Formula & Case & Theory & Remark & Result \\
\hline
reaction Al(N(CH$_3$)$_2$)* → Al* + N(CH$_3$)$_2$* on Al/Co-terminated CoAl(110) & - & RPBE//rev-vdW-DF2 & - & transition-state energy relative to the adsorbed reactant 1.79 eV \\
m-hafnium dioxide & B at an interstitial site, net spin 0 μB at charge +1 and 1 μB at charge 0 & DFT-r2SCAN & one charge is never the lowest (negative U); this method missed its lab check & (+/0) defect level above the top of the valence band 4.15 eV; (+/0) defect level below the bottom of the conduction band 0.44 eV \\